First-principles data

compound & symmetry & system & method & remark & result \\
\hline
Ru$_3$Ge$_7$ & Im$\bar{3}$m, #229 & (111) surface & r2SCAN meta-GGA & - & γ$_{surf}$ 1.14 J m⁻² \\
Bi$_2$Se$_2$S & Pnma, #62 & (100) surface & r²SCAN+rVV10 & - & γ$_{surf}$ 0.28 J m⁻² \\
Mg$_2$Rh$_3$P$_3$ & Immm, #71 & - & r2SCAN meta-GGA & - & volume 15.5 Å3/atom \\
BaNiZn$_2$ & Cmcm, #63 & (112) surface, NM calculation & r2SCAN meta-GGA & - & γ$_{surf}$ 0.74 J m⁻² \\
ScCo$_6$As$_4$ & P$\bar{6}$m2, #187 & - & r2SCAN meta-GGA & - & maximum local magnetic moment 1.04 μB; saturation magnetization 0.00 T; magnitude of the spin polarisation of the Fermi-level density of states 0.00 %; E(lowest non-FM order) − E(FM) -11 meV per magnetic atom \\
CsTbS2 & P63/mmc & (10-10) surface, against: GaAs & HSE06, as a correction to r²SCAN+rVV10 & 4f levels left out & ionization energy (HSE06) 4.65 eV; EA (HSE06) 1.59 eV \\
Zn16SbSe15 & Cm & - & DFT (PBEsol) & - & magnetic moment per atom 0.00 μB/atom \\
TmFe6Sn6 & P6/mmm & (10-11) surface & r2SCAN meta-GGA & - & γ$_{surf}$ 1.05 J m⁻² \\